Computed values

compound  case  theory  remark  log10 of the equilibrium site occupancy (fraction of sites) by the intact molecule at 250 °C, neglecting reactions
methyl-terminated amorphous SiO$_2$ with residual OH (2.8 Si-CH$_3$ and 1.4 OH per nm²), a model of SiOCH  bis(ethylcyclopentadienyl)ruthenium adsorbed on a full inhibitor layer of butyl(dimethylamino)dimethylsilane (bound by SiMe2(nBu)(NMe2) + H* → SiC6H15* + C2H7N; 0.7 per nm²), 1.45 nm² cell, gas at 10 Pa  transition-state theory on r2SCAN+rVV10  not checked against measurements; one patch of a glass that a learned potential made; the slab may have a lower form; with estimated vibrations  -8.5